Within r2SCAN meta-GGA, an In atom (bonded to 5 O; 3.95 Å from the defect) at an O vacancy (charge +2; the missing O was bonded to 1 In, 1 Ga and 1 Zn; nearest metals Ga at 1.8 Å, Zn at 1.8 Å, In at 2.2 Å, Zn at 2.8 Å and Zn at 3.3 Å) in a-InGaZnO$_{4}$ (low density, 5.53 g/cc) (remark: such values missed their lab check, which had only other elements; a learned potential made the glass; the sign means little, as η is near 1) is found to have a C_Q (e²qQ/h) of ¹¹⁵In of 267 MHz and an EFG asymmetry parameter η of 0.97.